DFT results

HSE06 hybrid DFT run on AlTlF₆ [Imma, orthorhombic] finished: calculated smallest direct band-gap energy Eg,dir = 5.14 eV
r²SCAN+rVV10 run on TiCo₃Se₄ [P4̄, tetragonal] finished: volume per atom = 21 Å3/atom
DFT (PBE) run on Sn₂Pd₄HfTm [R3̄m, rhombohedral] finished: ΔEf = -0.8 eV atom⁻¹
r²SCAN+rVV10 run on SrCsBr₃ [Pnma, orthorhombic] finished: mass per unit volume = 3.84 g cm⁻³, E_coh = 3.72 eV atom⁻¹
DD-r²SCANH with spin-orbit coupling run on CdLi₂SiS₄ [I4̄, tetragonal] finished: calculated energy band gap = 5.3 eV; vs lab value: CdLi2SiS4 (orthorhombic, Pmn21): band gap = 3.76 eV
PBEsol+U+V run on CaNiF5 [C2/c], element: Ni finished: average U value from linear response theory = 7.93 eV, average metal–ligand intersite Hubbard V from linear response = 1.51 eV, d character of the VBM (PBEsol+U+V) = 6 %
r²SCAN+U fit to orders run on Cr2OCl2 [C2/m] finished: width of the magnon spectrum from mapping the energies of magnetic orders onto a spin model = 87 meV, Weiss temperature θ from a fit to spin-configuration energies = -823 K, spin-wave speed c from a spin model fitted to the energies of magnetic orderings = 21.6 km s⁻¹, mean-field Néel temperature T_N from energy mapping = 532 K
HSE06 hybrid DFT run on SnMgCs₂ [Cmcm, orthorhombic] finished: calculated smallest direct band-gap energy Eg,dir = 0.68 eV, mass per unit volume = 3.50 g cm⁻³
r²SCAN+rVV10 run on Rb₂SeBr₂F₄ [I4/mmm, tetragonal] finished: ΔEf = -1.9 eV atom⁻¹
r²SCAN+U+rVV10 run on SnCrCs₂Cl₆ [C2/c, monoclinic] finished: mass per unit volume = 3.62 g cm⁻³, energy above the convex hull of competing phases = 18 meV atom⁻¹
r²SCAN+U run on FeNiBi₂O₆ [P4mm, tetragonal] finished: mass per unit volume = 8.53 g cm⁻³
r2SCAN meta-GGA run on TlF₃ [R3̄c, rhombohedral] finished: calculated energy band gap = 2.4 eV
r²SCAN+rVV10 run on ScAgTe₂ [R3̄m, rhombohedral] finished: calculated energy band gap = 0.6 eV
r²SCAN+U run on Tc₂V₃F₁₄ [P1̄, triclinic] finished: largest atomic magnetic moment = 2.06 Bohr magnetons, magnetisation μ0M = 0.14 T, lowest energy among non-FM spin configurations, referenced to FM = -63 meV per magnetic atom
r2SCAN meta-GGA run on CoMnBaP₂ [P4/nmm, tetragonal] finished: mass per unit volume = 5.34 g cm⁻³, energy above the convex hull of competing phases = 15 meV atom⁻¹, E_coh = 4.29 eV atom⁻¹, total density of states (TDOS) at EF = 0.19 per eV per atom
r²SCAN+rVV10 run on Y₃TlSe₅ [P2₁/m, monoclinic] finished: first-step mass loss due to Se release = 4.6 %